Q: What does CCSD(T)//ωB97X-D3(BJ) give for gaseous PtMe2 (name: dimethylplatinum) (remark: not checked against measurements)?
A: The vertical ionisation energy (VIE) is 8.50 eV, the adiabatic ionization energy is 8.46 eV, the adiabatic electron affinity EA_ad is 0.91 eV and the negative-ion vertical detachment energy is 1.89 eV.

Q: What does PBE0-D3(BJ)//ωB97X-D3(BJ) give for gaseous MnBr (name: manganese monobromide) (remark: not checked against measurements)?
A: The vertical ionisation energy (VIE) is 7.89 eV, the adiabatic ionization energy is 7.75 eV, the EA_v is 1.20 eV, the adiabatic electron affinity EA_ad is 1.28 eV and the negative-ion vertical detachment energy is 1.40 eV.

Task: estimate the B2GP-PLYP-D3(BJ)//ωB97X-D3(BJ) result for gaseous SiO(OH) (name: hydroxooxosilicon) (remark: not checked against measurements).
Answer: vertical ionisation energy (VIE) 10.17 eV, adiabatic ionization energy 9.08 eV, EA_v 2.12 eV, adiabatic electron affinity EA_ad 2.49 eV and negative-ion vertical detachment energy 2.93 eV

Q: What does B2GP-PLYP-D3(BJ)//ωB97X-D3(BJ) give for gaseous BMeI2 (name: diiodo(methyl)borane)?
A: The vertical ionisation energy (VIE) is 9.17 eV.

Task: estimate the PBE0-D3(BJ)//ωB97X-D3(BJ) result for gaseous RhCl2(NH2) (name: amidodichlororhodium) (remark: not checked against measurements; a ground state's spin is unsure).
Answer: vertical ionisation energy (VIE) 9.08 eV, adiabatic ionization energy 9.00 eV, EA_v 2.05 eV and adiabatic electron affinity EA_ad 2.98 eV

Task: estimate the CCSD(T)//ωB97X-D3(BJ) result for gaseous Mg(NMe2)(OH) (name: (dimethylamido)(hydroxo)magnesium) (remark: not checked against measurements).
Answer: vertical ionisation energy (VIE) 7.66 eV, adiabatic electron affinity EA_ad 0.40 eV and negative-ion vertical detachment energy 1.02 eV

Task: estimate the CCSD(T)//ωB97X-D3(BJ) result for gaseous In(OH)2 (name: dihydroxoindium) (remark: not checked against measurements).
Answer: vertical ionisation energy (VIE) 8.51 eV, adiabatic ionization energy 7.70 eV, EA_v 1.99 eV, adiabatic electron affinity EA_ad 2.47 eV and negative-ion vertical detachment energy 2.80 eV

Task: estimate the ωB97M-V//ωB97X-D3(BJ) result for gaseous PtI4 (name: platinum tetraiodide) (remark: not checked against measurements; includes a large, rough spin-orbit shift).
Answer: vertical ionisation energy (VIE) 8.53 eV

Task: estimate the B2GP-PLYP-D3(BJ)//ωB97X-D3(BJ) result for gaseous SiBr (name: bromosilylidyne radical) (remark: not checked against measurements).
Answer: vertical ionisation energy (VIE) 7.34 eV, EA_v 1.09 eV, adiabatic electron affinity EA_ad 1.29 eV and negative-ion vertical detachment energy 1.43 eV

Q: What does PBE0-D3(BJ)//ωB97X-D3(BJ) give for gaseous SCl3 (name: sulfur trichloride) (remark: not checked against measurements)?
A: The vertical ionisation energy (VIE) is 9.51 eV, the EA_v is 2.66 eV and the negative-ion vertical detachment energy is 4.17 eV.

Q: What does CCSD(T)//ωB97X-D3(BJ) give for gaseous NCl (name: nitrogen monochloride) (remark: not checked against measurements)?
A: The vertical ionisation energy (VIE) is 10.95 eV, the adiabatic ionization energy is 10.77 eV and the EA_v is 0.46 eV.

Q: What does CCSD(T)//ωB97X-D3(BJ) give for gaseous SiMe2Cl (name: chlorodimethylsilicon) (remark: not checked against measurements)?
A: The vertical ionisation energy (VIE) is 7.87 eV, the adiabatic ionization energy is 6.73 eV, the EA_v is 0.80 eV and the negative-ion vertical detachment energy is 2.24 eV.

Task: estimate the r2SCAN-D4//ωB97X-D3(BJ) result for gaseous RhHCl (name: chlorohydridorhodium) (remark: not checked against measurements).
Answer: vertical ionisation energy (VIE) 9.15 eV, adiabatic IE with rearrangement upon ionization 8.33 eV, EA_v 1.63 eV and adiabatic electron affinity EA_ad 2.15 eV

Q: What does CCSD(T)//ωB97X-D3(BJ) give for gaseous AlHF2 (name: difluorohydridoaluminium)?
A: The vertical ionisation energy (VIE) is 13.25 eV and the adiabatic ionization energy is 11.94 eV.

Q: What does B2GP-PLYP-D3(BJ)//ωB97X-D3(BJ) give for gaseous Ga(vinyl)2 (name: divinylgallium) (remark: not checked against measurements)?
A: The vertical ionisation energy (VIE) is 7.13 eV, the adiabatic ionization energy is 5.98 eV, the EA_v is 0.70 eV, the adiabatic electron affinity EA_ad is 1.23 eV and the negative-ion vertical detachment energy is 1.63 eV.

Q: What does B2GP-PLYP-D3(BJ)//ωB97X-D3(BJ) give for gaseous MnCl(CO)5 (name: pentacarbonylchloromanganese) (remark: not checked against measurements; the double hybrid and the other functionals disagree)?
A: The vertical ionisation energy (VIE) is 9.64 eV.